{"formula": "tetragonal intermetallic Hf16Ni31HgAl16", "sg": "I-4m2", "xc": "DFT (LDA)", "density [g/cm³]": 10.27, "energy above competing phases [meV/atom]": 35, "states at Fermi level [per eV per atom]": 0.70}
{"formula": "Be2BPN4", "sg": "I-4", "xc": "DFT-r2SCAN", "density [g/cm³]": 3.33, "energy above competing phases [meV/atom]": 30, "cohesive energy [eV/atom]": 5.73}